When rhombohedral Lu3Te2SeH3 (space group R32) is calculated with r2SCAN+rVV10 (remark: doubtful: it includes the strain energy of another functional's geometry), the enthalpy of mixing ΔH_mix from the P-6m2 end members LuTeH and LuSeH is 25.33 meV atom⁻¹.